crystal	system	method	remark	Ir 4f7/2 BE (vs. E$_{F}$, one-point calibration to experiment) [eV]	Ir 4f7/2 chemical shift referenced to the substrate's own Ir 4f7/2 line [eV]
Ir(111)-(2×2) with 0.25 ML of O in fcc sites	surface Ir atom (bonded to H and 9 Ir; 1.2 Å below the adsorbate-free surface's top heavy atom) beside intact adsorbed SiH2(NMe2)2, coverage = 0.98/nm2	RPBE ΔSCF on r²SCAN+rVV10 geometries	its lab check passed, but had no case like this; at best metastable, as a reacted form is lower	60.44	-0.36